DFT results

HSE06 predicts that CaSiF₆ (calcium fluorosilicate) [Fm3̄m, no. 225] has a computed band gap of 9.72 eV.

HSE06 predicts that MgSb4Te7 [P-3m1] has a computed band gap of 0.57 eV.

HSE06 gives LuO₄N [Aem2, no. 39] a computed band gap of 4.48 eV.

HSE06 gives W3CrP8 [Cm] a computed band gap of 0.00 eV.

r2SCAN+U predicts that CoBO3 [P-1] has a computed band gap of 2.00 eV.

HSE06 predicts that Pd₃Ca₂O₈ [C2/m, no. 12] has a computed band gap of 2.82 eV.

HSE06 predicts that Cu₂BiO₄ [I4₁/a, no. 88] has a computed band gap of 1.43 eV.

HSE06 predicts that MnHgBr₄ [R3̄m, no. 166] has a computed band gap of 3.08 eV.

r2SCAN gives CsRh5Se8 [C2/m] a computed band gap of 0.23 eV.

r2SCAN+rVV10 gives Y2In3SnTe6 [C2/m] a computed band gap of 0.00 eV.

HSE06 gives SnF2 [C2/m] a computed band gap of 4.16 eV.

r2SCAN gives LaTaB4 [P6/mmm] a computed band gap of 0.00 eV.

HSE06 predicts that Fe₂TlNaBr₈ [C2/m, no. 12] has a computed band gap of 2.80 eV.

r2SCAN gives In₆IrGe₂ [P6̄2m, no. 189] a computed band gap of 0.00 eV.

HSE06 predicts that Cs2PaI5Br [I4mm] has a computed band gap of 3.24 eV.

HSE06 predicts that SnCo₂La₂GeC [Cm, no. 8] has a computed band gap of 0.00 eV.

HSE06 predicts that Na2NiCl5 [P21/m] has a computed band gap of 1.54 eV.

HSE06 predicts that Cd₃CaCs₄Cl₁₂ [Im3̄m, no. 229] has a computed band gap of 4.10 eV.

r2SCAN gives BaCaSn [P4/nmm] a computed band gap of 0.45 eV.

HSE06 predicts that RuCoScGe [F4̄3m, no. 216] has a computed band gap of 0.00 eV.

HSE06 predicts that CaZnMn(AsO₄)₂(OH)·H₂O [P1, no. 1] has a computed band gap of 3.48 eV.

HSE06 predicts that Pd₃CaBa₂Sb₄ [P4̄m2, no. 115] has a computed band gap of 0.00 eV.

HSE06 gives Th₂NaP₃ [Immm, no. 71] a computed band gap of 0.77 eV.

HSE06 gives PdTl₂F₅ [P4/mmm, no. 123] a computed band gap of 2.72 eV.

HSE06 gives PbSr₃S₄ [Pmmm, no. 47] a computed band gap of 2.80 eV.

r2SCAN+rVV10 predicts that Re₄Xe₃O₁₀F₁₄ [P1̄, no. 2] has a computed band gap of 2.07 eV.

HSE06 predicts that MoTi₄N₄ [I4/m, no. 87] has a computed band gap of 0.00 eV.

r2SCAN+rVV10 predicts that InLiTeS [Cc, no. 9] has a computed band gap of 1.96 eV.

HSE06 gives PbLiNaCl₄ [Imma, no. 74] a computed band gap of 4.49 eV.

HSE06 gives AgSe₂Br₆ [P1̄, no. 2] a computed band gap of 0.70 eV.

r2SCAN gives Rh₂Y₆S [P2₁/c, no. 14] a computed band gap of 0.00 eV.

r2SCAN+rVV10 predicts that C₈H₂₀Cl₂N₂O₃Pt [P1̄, no. 2] has a computed band gap of 2.81 eV.